- Ca5MnSe6 in C2/m: DSH calculated max. energy gap near E$_F$ 3.316 eV, calculated energy separation between the highest filled and lowest empty states 3.316 eV, max. atomic spin moment m$_s$ 4.800 μ_B
- sulphotsumoite (Bi$_3$Te$_2$S): B3LYP (remark: doubtful) calculated max. energy gap near E$_F$ 0.232 eV, calculated energy separation between the highest filled and lowest empty states 0.232 eV
- LiTaCoAl in F-43m, neutral Al vacancy, 32-atom cell: HSE06 calculated max. energy gap near E$_F$ 0.842 eV, calculated energy separation between the highest filled and lowest empty states 0.000 eV
- Si$_5$Ge$_2$Sn$_3$ in Imm2, No. 44, substitutional S on the Ge site (next to 4 Sn), 1 in 6: r2SCAN calculated max. energy gap near E$_F$ 0.466 eV, calculated energy separation between the highest filled and lowest empty states 0.466 eV